According to ωB97M-V//ωB97X-D3(BJ), gaseous Ir(allyl)(CO)2 (name: (allyl)dicarbonyliridium) has a C 2p share of the extra electron's orbital in the relaxed anion of 66 %, a O 2p share of the extra electron's orbital in the relaxed anion of 14 %, a share of the extra electron's orbital in the relaxed anion that lies outside the free atoms' occupied shells of 12 % and a root-mean-square radius of the extra electron's orbital in the relaxed anion of 2.4 Å.

At the ωB97M-V//ωB97X-D3(BJ) level, gaseous W(CO)5(NH3) (name: amminepentacarbonyltungsten) shows a C 2p share of the extra electron's orbital in the relaxed anion of 49 %, a O 2p share of the extra electron's orbital in the relaxed anion of 20 %, a N 2s share of the extra electron's orbital in the relaxed anion of 6 %, a H 1s share of the extra electron's orbital in the relaxed anion of 6 %, a W 5d share of the extra electron's orbital in the relaxed anion of 5 % and a share of the extra electron's orbital in the relaxed anion that lies outside the free atoms' occupied shells of 12 %.

According to ωB97M-V//ωB97X-D3(BJ), gaseous Ni(C2H4)(CO)2 (name: dicarbonyl(ethylene)nickel) has a C 2p share of the extra electron's orbital in the relaxed anion of 62 %, a O 2p share of the extra electron's orbital in the relaxed anion of 19 %, a Ni 3d share of the extra electron's orbital in the relaxed anion of 5 %, a share of the extra electron's orbital in the relaxed anion that lies outside the free atoms' occupied shells of 14 % and a root-mean-square radius of the extra electron's orbital in the relaxed anion of 2.2 Å.

At the ωB97M-V//ωB97X-D3(BJ) level, gaseous CuCp(CNMe) (name: (cyclopentadienyl)(methyl isocyanide)copper) (remark: the ion is at best metastable) shows a C 2p share of the extra electron's orbital in the relaxed anion of 66 %, a N 2p share of the extra electron's orbital in the relaxed anion of 11 %, a Cu 3d share of the extra electron's orbital in the relaxed anion of 5 %, a share of the extra electron's orbital in the relaxed anion that lies outside the free atoms' occupied shells of 6 % and a root-mean-square radius of the extra electron's orbital in the relaxed anion of 2.1 Å.

At the ωB97M-V//ωB97X-D3(BJ) level, gaseous CClI (name: chloroiodomethylene) shows a C 2p share of the extra electron's orbital in the relaxed anion of 75 %, a Cl 3p share of the extra electron's orbital in the relaxed anion of 12 %, a I 5p share of the extra electron's orbital in the relaxed anion of 10 % and a root-mean-square radius of the extra electron's orbital in the relaxed anion of 1.6 Å.

According to ωB97M-V//ωB97X-D3(BJ), gaseous CuH(vtms) (name: hydrido(vinyltrimethylsilane)copper) has a C 2p share of the extra electron's orbital in the relaxed anion of 72 %, a Cu 3d share of the extra electron's orbital in the relaxed anion of 9 %, a share of the extra electron's orbital in the relaxed anion that lies outside the free atoms' occupied shells of 10 % and a root-mean-square radius of the extra electron's orbital in the relaxed anion of 2.0 Å.

At the ωB97M-V//ωB97X-D3(BJ) level, gaseous HCO (name: formyl radical) shows a C 2p share of the extra electron's orbital in the relaxed anion of 36 %, a O 2p share of the extra electron's orbital in the relaxed anion of 30 %, a C 2s share of the extra electron's orbital in the relaxed anion of 14 %, a H 1s share of the extra electron's orbital in the relaxed anion of 14 %, a share of the extra electron's orbital in the relaxed anion that lies outside the free atoms' occupied shells of 6 % and a root-mean-square radius of the extra electron's orbital in the relaxed anion of 1.6 Å.

At the ωB97M-V//ωB97X-D3(BJ) level, gaseous CH2=CHCN (name: acrylonitrile) (remark: more diffuse functions might bind the anion more; the ion is at best metastable) shows a C 2p share of the extra electron's orbital in the relaxed anion of 79 %, a N 2p share of the extra electron's orbital in the relaxed anion of 16 %, a share of the extra electron's orbital in the relaxed anion that lies outside the free atoms' occupied shells of 5 % and a root-mean-square radius of the extra electron's orbital in the relaxed anion of 2.0 Å.

According to ωB97M-V//ωB97X-D3(BJ), gaseous IrCl(CO)3 (name: tricarbonylchloroiridium) has a C 2p share of the extra electron's orbital in the relaxed anion of 55 %, a O 2p share of the extra electron's orbital in the relaxed anion of 22 %, a Ir 5d share of the extra electron's orbital in the relaxed anion of 8 %, a share of the extra electron's orbital in the relaxed anion that lies outside the free atoms' occupied shells of 9 % and a root-mean-square radius of the extra electron's orbital in the relaxed anion of 2.3 Å.

According to ωB97M-V//ωB97X-D3(BJ), gaseous GeCl2(CO) (name: carbonyldichlorogermanium) has a C 2p share of the extra electron's orbital in the relaxed anion of 36 %, a Ge 4p share of the extra electron's orbital in the relaxed anion of 27 %, a O 2p share of the extra electron's orbital in the relaxed anion of 19 %, a C 2s share of the extra electron's orbital in the relaxed anion of 4 %, a Cl 3p share of the extra electron's orbital in the relaxed anion of 4 % and a share of the extra electron's orbital in the relaxed anion that lies outside the free atoms' occupied shells of 8 %.

At the ωB97M-V//ωB97X-D3(BJ) level, gaseous InF3(CO) (name: carbonyltrifluoroindium) (remark: the ion is at best metastable) shows a C 2p share of the extra electron's orbital in the relaxed anion of 45 %, a O 2p share of the extra electron's orbital in the relaxed anion of 22 %, a In 5s share of the extra electron's orbital in the relaxed anion of 13 %, a F 2p share of the extra electron's orbital in the relaxed anion of 9 %, a share of the extra electron's orbital in the relaxed anion that lies outside the free atoms' occupied shells of 5 % and a root-mean-square radius of the extra electron's orbital in the relaxed anion of 1.8 Å.

According to ωB97M-V//ωB97X-D3(BJ), gaseous InMe3(py) (name: trimethyl(pyridine)indium) has a C 2p share of the extra electron's orbital in the relaxed anion of 72 %, a N 2p share of the extra electron's orbital in the relaxed anion of 25 % and a root-mean-square radius of the extra electron's orbital in the relaxed anion of 2.0 Å.